DFT results

aq. reaction producing SiH3(CH3) + SiF2(CH2SiH3)2 from HF + SiF(CH2SiH3)3, in pure water, 1 M undissociated molecules, continuum solvation only; LC-ωPBE-D3(BJ)/SMD//B3LYP-D4 (remark: checked against only a few measurements; the continuum hydrates HF too weakly); Gibbs free energy of reaction at 25 °C -120.3 kJ/mol
aq. reaction producing SiH3(OH) + GeF3Cl from HCl + GeF3(OSiH3), in pure water, 1 M undissociated molecules, continuum solvation only; ωB97M-V/C-PCM//B3LYP-D4 (remark: checked against only a few measurements); Gibbs free energy of reaction at 25 °C -13.1 kJ/mol
reaction HF + [Si(OH)3(SiH2BH3)]⁻ = SiF(OH)3 + [SiH3(BH3)]⁻ (aqueous, as written), in pure water, 1 M undissociated molecules, continuum solvation only; LC-ωPBE-D3(BJ)/SMD//B3LYP-D4 (remark: ωB97M-V favors borates' fluorination far too much, to judge by measurements; the continuum hydrates HF too weakly; continuum solvation is poor at so high a charge); Gibbs free energy of reaction at 25 °C -146.6 kJ/mol
aq. reaction producing Si(OH)4 + AsH3 from H2O + Si(OH)3(AsH2), in pure water, 1 M undissociated molecules, continuum solvation only; ωB97M-V/SMD//B3LYP-D4 (remark: checked against only a few measurements); Gibbs free energy of reaction at 25 °C -92.3 kJ/mol; reaction energy (electronic, no ZPE or thermal corrections) -77.8 kJ/mol
aqueous reaction HF + H10O7Si5 (SMILES O[Si]1(O)O[SiH2]O[SiH2]O[SiH2]O[SiH2]O1) → SiF(OH)2(OSiH2OSiH2OSiH2OSiH2OH), in pure water, 1 M undissociated molecules, continuum solvation only; ωB97M-V/SMD//B3LYP-D4 (remark: checked against only a few measurements; the continuum hydrates HF too weakly); Gibbs free energy of reaction at 25 °C -9.8 kJ/mol; reaction energy (electronic, no ZPE or thermal corrections) -48.4 kJ/mol
aq. reaction producing Ge(OH)2(OOH)(SiH3) + SiH4 from H2O2 + Ge(OH)2(SiH3)2, in pure water, 1 M undissociated molecules, continuum solvation only; PBE0-D3(BJ)/SMD//B3LYP-D4 (remark: checked against only a few measurements); Gibbs free energy of reaction at 25 °C -13.9 kJ/mol
aqueous reaction H3PO4 + Al(OH)2(OAlF(OH)(H2O))(H2O) → P(O)(OH)2(OAlF(OH)(H2O)) + Al(OH)3(H2O), in pure water, 1 M undissociated molecules, continuum solvation only; PBE0-D3(BJ)/SMD//B3LYP-D4 (remark: checked against only a few measurements); Gibbs free energy of reaction at 25 °C 4.1 kJ/mol
aq. reaction producing GeH(OOH)(GeH3)2 + H2 from H2O2 + GeH2(GeH3)2, in pure water, 1 M undissociated molecules, continuum solvation only; DLPNO-CCSD(T)/CBS//B3LYP-D4 plus ωB97M-V/SMD solvation (remark: checked against only a few measurements); Gibbs free energy of reaction at 25 °C 11.5 kJ/mol
the aqueous reaction H2O2 + Ge(OH)3(OGeF(OH)2) → GeF(OH)2(OOH) + Ge(OH)4, undissociated molecules at 1 mol/L in pure water, no explicit solvent; PBE0-D3(BJ)/SMD//B3LYP-D4 (remark: checked against only a few measurements); Gibbs free energy of reaction at 25 °C 19.3 kJ/mol
aq. reaction producing ZrF4 + Zr(OH)4 from HF + Zr(OH)3(OZrF3), in pure water, 1 M undissociated molecules, continuum solvation only; LC-ωPBE-D3(BJ)/SMD//B3LYP-D4 (remark: checked against only a few measurements; the continuum hydrates HF too weakly); Gibbs free energy of reaction at 25 °C -34.3 kJ/mol
aqueous reaction HF + Si(OH)3(OSiF(OSi(OH)3)2) → Si(OH)4 + Si(OH)3(OSiF2(OSi(OH)3)), in pure water, 1 M undissociated molecules, continuum solvation only; ωB97M-V/C-PCM//B3LYP-D4 (remark: checked against only a few measurements); Gibbs free energy of reaction at 25 °C -9.6 kJ/mol
aq. reaction producing SiF3(GeH3) + H2 from HF + SiHF2(GeH3), in pure water, 1 M undissociated molecules, continuum solvation only; ωB97M-V/C-PCM//B3LYP-D4 (remark: checked against only a few measurements); Gibbs free energy of reaction at 25 °C -124.8 kJ/mol